{"compound": "B occupying an interstitial site at the (011) twin boundary of C54-structured TiSi2", "system": "0.88 solute atoms per nm², with a the shortest axis and c the longest", "method": "RPBE", "remark": "not checked against measurements", "lowest segregation energy relative to the same kind of site in bulk TiSi2 (negative if bound) [eV]": -0.10}